Calculated properties

We ran r2SCAN on a (1 1 0)-oriented surface of MgFeRhPt (F4̄3m) (6.4 Å thick film) and found that its net moment is 1.07 μB per atom.
When a (1 1 0)-oriented surface of Ba₂TbSbO₆ (Fm3̄m) (6.0 Å thick film) is calculated with HSE06, the net moment is 0.60 μB per atom.
When a (1 0 0)-oriented surface of WCo₂Ni (I4̄m2) (5.3 Å thick film) is calculated with PBEsol, the net moment is 0.38 μB per atom.
When a (0 0 1)-oriented surface of Pt₂Ni (I4/mmm) (5.5 Å thick film) is calculated with HSE06 (remark: doubtful: the cells may be in different spin or electronic states, so their differences needn't come from the stated change), the net moment is 0.63 μB per atom.
We ran PBEsol+SOC on FeCo₄Al₅ (P4/mmm) and found that its net moment is 0.03 μB per atom.
We ran HSE06 on a thin film exposing the (110) face of PdNi₄ (~9 Å thick ({100} of the parent cubic lattice), outermost Pd replaced by Pt) (remark: doubtful: the run may have ended in a false, metastable or unconverged electronic or spin state) and found that its net moment is 0.83 μB per atom.
When a (1 0 0)-oriented surface of MnFe₇ (I4/mmm) (9.9 Å thick film) is calculated with vdW-DF2, the net moment is 2.15 μB per atom.
When a thin film exposing the (001) face of LaSn (thickness ≈ 13 Å, Eu substituted for the outermost La) is calculated with r2SCAN, the net moment is 1.30 μB per atom.